CeCo2P2 (space group I4/mmm) / PBEsol / minimum optical phonon frequency ω_min at the Γ point (imaginary modes negative) 162.1 cm-1
Pd7Cu (space group Fm-3m) / HSE12+SOC (remark: doubtful) / density of electronic states g(E) within roughly 0.2 eV on either side of the Fermi level 0.976 states/eV per atom
MgY3N (space group Pm-3m) / LDA / ν_VRH 0.234 / longitudinal acoustic velocity (polycrystalline average) 5.738 km s⁻¹ / S-wave velocity of the polycrystalline material 3.379 km s⁻¹ / Debye temperature derived from elastic moduli 400.0 K
NiAs-type scandium monotelluride, uniaxial [1-100] strain of +2% / HISS / V/N 26 Å³ per atom